Simulation summary

CdZnSeTe (space group I212121), at 6 GPa by DFT (PBEsol) → softest optical mode frequency at q = 0 (negative if unstable) 25.49 cm^-1